Computed values

| compound | space group | theory | result |
|---|---|---|---|
| IrFrCl₆ | R3̄m | r²SCAN+rVV10 | spectral reflectance R(λ) at 450 nm 11 %; spectral reflectance R(λ) at 550 nm 5 %; spectral reflectance R(λ) at 633 nm 4 %; spectral reflectance R(λ) at 650 nm 5 % |
| SrGaCmO₄ | I4mm | DFT (r2SCAN) | E(VB) − E(VB−1) in the spin channel of the valence-band maximum 0.03 eV |
| Ga₄Pt₃IrLa₂ | P4̄m2 | DFT (r2SCAN) | modulus of rigidity 35.7 GPa; E 98.4 GPa; Poisson's ratio 0.38; ρ 11.5 g cm⁻³; bulk modulus 134 GPa; A^U 0.30 |
| GaInTl₂Cl₆ | R3̄ | r²SCAN+rVV10 | electron DOS effective mass 1.2 m₀; effective density of states in the conduction band at 300 K 3.1e+19 per cm³; gap to the next-higher conduction band 1.37 eV; effective mass of holes 1.3 m₀; hole DOS effective mass 4.2 m₀; VB effective density of states at 300 K 2.1e+20 per cm³ |
| tetragonal PdO | P42/mmc | HSE06 with spin–orbit coupling | m_h* in the heaviest direction 2.0 m₀; hole DOS effective mass 0.85 m₀; VB effective density of states at 300 K 2e+19 per cm³ |
| Mn₂CoO₆ | C2/m | r²SCAN+U+rVV10 | n(Co 3d) per atom summed over filled states 6.9; VBM-referenced center of mass of the occupied Co 3d partial DOS -3.72 eV; n(Mn 3d) per atom summed over filled states 4.8; VBM-referenced center of mass of the occupied Mn 3d partial DOS -3.91 eV; n(O 2p) per atom summed over filled states 4.8; VBM-referenced center of mass of the occupied O 2p partial DOS -2.99 eV |
| YAg₂NaF₆ | C2/m | DFT (r2SCAN) | ΔH_f -2.79 eV/atom |
| AuPdLa | Cmcm | DFT (r2SCAN) | Pd–Pd nearest-neighbor distance 2.71 Å; shortest Pd–Au distance 2.79 Å; shortest La–Pd distance 3.01 Å |
| InSb₂O₄Cl | P4/mmm | DFT (r2SCAN) | energy above hull (E_hull) 16 meV per atom; cohesive energy (E_coh) 4.02 eV/atom; ρ 6.27 g cm⁻³; formation energy with SOC -1.489 eV/atom |
| Cu₂AgCsS₂ | C2/m | r²SCAN+rVV10 | shortest Cu–S distance 2.15 Å; shortest Ag–S distance 2.41 Å; shortest Cs–S distance 3.53 Å |
| Zr₂CrSrN₄ | Cmcm | DFT (r2SCAN) | unscreened plasma frequency 2.07 eV; rms electron group velocity at E_F 2.53 ×10⁵ m/s; product of electrical resistivity ρ and carrier mean free path λ 33.6 ×10⁻¹⁶ Ω m²; smallest intraband plasma frequency 1.10 eV; ħω_p (max) 3.07 eV; ρλ along the most favorable axis 16.8 ×10⁻¹⁶ Ω m² |
| CeAgNaCl₆ | P3̄1c | r²SCAN+rVV10 shifted to the HSE06 gap | refractive index perpendicular to the c axis at 589 nm 2.52; refractive index n in the crystallographic c direction at λ = 589 nm 2.04 |